DFT results

| Compound | System | Method | net dipole moment [D] |
|---|---|---|---|
| gaseous S2 | name: disulfur | ωB97M-V without VV10//ωB97X-D3(BJ) | 0.00 |